Simulation summary

With DD-PBE0 on HSE06 geometries, we obtain for B on Si's site next to a vacancy of Si in 3C-SiC [F-43m] (3C polytype, charge -1, spin 1, about Cs symmetry) (remark: such values missed their lab check; the ground state is unsure; may be spin-contaminated; not corrected for spin contamination; values under 150 MHz may be the supercell's) an axial ZFS DSS from the spin-spin interaction alone of 4308 MHz and a magnitude of the zero-field splitting parameter E (spin-spin contribution only) of 41 MHz. With HSE06 hybrid DFT, we obtain for the nitrogen-hafnium pair (NO–HfSi) in alpha-quartz silicon(IV) oxide [#154] (q = +1, S = 1, approximate C1 symmetry) (remark: such values missed their lab check; not corrected for spin contamination) an axial ZFS DSS from the spin-spin interaction alone of 51490 MHz and a magnitude of the zero-field splitting parameter E (spin-spin contribution only) of 153 MHz.